DFT results

PBE run on In3PAsSb (P3m1) (remark: without LO-TO splitting) finished: top optical phonon = 288 cm⁻¹
PET-OMAD-S (machine-learned potential) run on InC (Fm3̄m, cubic), on the lattice of InN finished: shear modulus (Hill average) = 102.7 GPa, Young's modulus (Hill average) = 262.1 GPa, elastic constant C11 = 355.8 GPa, elastic constant C12 = 115.8 GPa, elastic constant C44 = 92.47 GPa, Poisson's ratio (Hill average) = 0.277